formula & space group & method & remark & result \\
\hline
TlSbO2 & C2/c & r²SCAN+rVV10 & - & mean atomic volume 20 Å³/atom \\
Pd2AgH2 & P-3m1 & anisotropic Eliashberg theory in r²SCAN & - & Tc within anisotropic Migdal-Eliashberg theory at the r2SCAN level 1.7 K \\
BaAc2Te3S3 & Pmmn & r²SCAN+rVV10 & - & volumetric mass density 6.63 g/cc; E_hull (compound itself excluded from the hull) -20 meV atom⁻¹; atomisation energy per atom 4.90 eV per atom; N(E_F) 0.16 per eV per atom \\
Cs2PaTaO6 & Fm-3m & r²SCAN & - & mean atomic volume 16 Å³/atom \\
PbF2 & Fm-3m & r²SCAN+rVV10 & - & magnetic moment 0.0 μB per atom \\
AcThSnI & R3m & r²SCAN & - & mean atomic volume 37 Å³/atom \\
TaO(AsO4) & Cc & r²SCAN & without LO-TO splitting & highest phonon wavenumber at q = 0 (without LO–TO splitting) 1023 cm-1 \\
AgC2O2 & C2/m & r²SCAN & - & formation energy per atom -0.4 eV per atom \\
Li7AuN2 & Cmmm & r²SCAN & - & volumetric mass density 3.56 g/cc; E_hull (compound itself excluded from the hull) 15 meV atom⁻¹; atomisation energy per atom 2.85 eV per atom \\
Ce4N4Te3 & Amm2 & r²SCAN with independent particles and r²SCAN's gap, where absorption reaches 1 per μm & by direct transitions alone, 0.03 eV above the indirect gap & optical absorption edge taken at α = 1 μm⁻¹ 0.30 eV \\
TlGe3TeI5 & P3m1 & HSE & - & theoretical bandgap 0.8 eV \\
NaPbF3 & P63 & r²SCAN & - & magnetic moment 0.0 μB per atom \\